First-principles data

compound  space group  system  method  result
Pb3Bi2Se6  R-3m, #166  (0001)-oriented surface  band alignment in G0W0 (on r2SCAN's bands)  IP (G0W0) 6.15 eV; E_vac − E_CBM (G0W0, most stable face) 5.32 eV
CuAu-type In0.5Ga0.5As  -  (100)-oriented surface  band alignment in G0W0 (on r2SCAN's bands)  IP (G0W0) 5.57 eV; E_vac − E_CBM (G_0W_0) 4.87 eV; G0W0 driving force for photocatalytic hydrogen evolution at pH 7 -0.85 eV; depth of the G₀W₀ valence band maximum below the water oxidation level at pH 7 0.32 eV; limiting overpotential available for splitting neutral water at the most stable facet from one-shot GW -0.85 eV
TlLaTe4  P4/nbm  (001) surface  band alignment in G0W0 (on r2SCAN's bands)  IP (G0W0) 4.36 eV; E_vac − E_CBM (G0W0, most stable face) 3.49 eV
BiTaO4  Pbcn, #60  (110)-oriented surface  band alignment in G0W0 (on r2SCAN's bands)  IP (G0W0) 6.85 eV; E_vac − E_CBM (G0W0, most stable face) 2.35 eV
Hg3(BO3)2  R-3c, #167  (11-20)-oriented surface  band alignment in G0W0 (on r2SCAN's bands)  IP (G0W0) 8.74 eV; E_vac − E_CBM (G_0W_0) 4.14 eV